compound, space group, case, method, remark, result
monoclinic LaSc3(BO3)4, C2/c, -, DFT (r2SCAN), -, static dielectric constant ε_0 14.6
monoclinic Cu2CdSiTe2S2, C2, -, DFT (r2SCAN), -, "rms displacement of Cu along the a axis at 298 K 0.132 Å; RMS atomic displacement (Cu, b axis, 298 K) 0.132 Å; rms displacement of Cu along c at 298 K 0.131 Å; rms displacement of Cd along the a axis at 298 K 0.134 Å; RMS atomic displacement (Cd, b axis, 298 K) 0.124 Å; rms displacement of Cd along c at 298 K 0.124 Å"
tetragonal BaAgTeF, P4/nmm, -, r2SCAN+rVV10, -, frequency of the highest phonon mode 319 cm⁻¹; highest long-wavelength LO phonon frequency ω_LO 319 cm⁻¹; arithmetic mean of the phonon frequencies 120 cm⁻¹; first-moment Debye temperature 230 K; largest frequency gap in the phonon band structure 51 cm⁻¹; ZPE 22.3 meV per atom
monoclinic Cd5(BO3)3F, Cm, -, hybrid DFT (HSE06), -, high-frequency dielectric constant 3.24; refr. index 1.80; birefringence 0.064; optical reflectivity at photon energies below E_g 0.082; high-frequency polarizability α_∞ 22.0 Å³ per formula unit
rhombohedral Li7SbO6, R3, -, DFT (r2SCAN), signs depend on the cell's orientation, lattice-mediated part of the Pockels coefficient r13 -0.43 pm/V; lattice-mediated part of the Pockels coefficient r33 -0.14 pm/V; lattice-mediated part of the Pockels coefficient r11 0.33 pm/V; lattice-mediated part of the Pockels coefficient r41 -0.12 pm/V; lattice-mediated part of the Pockels coefficient r22 -0.27 pm/V; lattice-mediated part of the Pockels coefficient r51 0.08 pm/V
MgP3O9, Cc, -, r2SCAN and HSE06, -, elastic constant C11 89.4 GPa; elastic constant C12 20.9 GPa; elastic constant C13 13.8 GPa; elastic constant C22 86.0 GPa; elastic constant C23 29.1 GPa; elastic constant C33 63.1 GPa
double perovskite Ca2AlTaO6, -, -, DFT (r2SCAN), -, vibrational contribution to the free energy at 50 K 69 meV per atom; vibrational contribution to the free energy at 100 K 68 meV per atom; vibrational contribution to the free energy at 200 K 61 meV per atom; vibrational contribution to the free energy at 298 K 46 meV per atom; vibrational contribution to the free energy at 600 K -35 meV per atom; vibrational contribution to the free energy at 1000 K -197 meV per atom
rhombohedral BaZn(SeO4)2, R-3, 600 K, DFT (r2SCAN), -, frequency at 50% cumulative lattice thermal conductivity for 100 nm grains 57 cm⁻¹; frequency at 90% cumulative lattice thermal conductivity for 100 nm grains 171 cm⁻¹
half-Heusler ScPdBi, F-43m, -, DFT (r2SCAN), -, high-frequency dielectric constant 22.1; ionic dielectric constant 3.28; refr. index 4.70; birefringence 0.000; optical reflectivity at photon energies below E_g 0.421; high-frequency polarizability α_∞ 14.1 Å³ per formula unit
rhombohedral strontium nickel platinum oxide (Sr3NiPtO6), R-3c, -, r2SCAN+U, -, Ni magnetic moment 1.70 Bohr magnetons; O magnetic moment 0.04 Bohr magnetons
monoclinic barium ruthenium oxide (Ba2Ru3O10), C2/m, 300 K, DFT (r2SCAN), -, a-axis phonon thermal conductivity κ_ph 1.7 W m-1 K-1; b-axis lattice thermal conductivity 1.5 W m-1 K-1; phonon thermal conductivity parallel to c 1.6 W m-1 K-1
tetragonal vanadium rhodium silicide (V5RhSi2), P-4m2, -, DFT (r2SCAN), -, bulk resistivity at room temperature 42.0 μΩ-cm